Calculated properties

Crystal & Case & Functional & Remark & Peak cross-section of the O K-edge absorption (1st of 2 peaks) [Mb] & Peak cross-section of the O K-edge absorption (2nd of 2 peaks) [Mb] \\
\hline
amorphous InGaZnO4 of low density (5.24 g/cm³) & O atom (neighbours Ga at 1.83 Å (which has 4 O), Ga at 1.89 Å (4 O), Zn at 1.94 Å (4 O)), defect-free, quenched sample 4, 1 eV broadening, energy scale calibrated to ZnO's measured peak & r²SCAN with half a core hole & not checked against measurements; a learned potential made the glass & 1.29 & 1.12 \\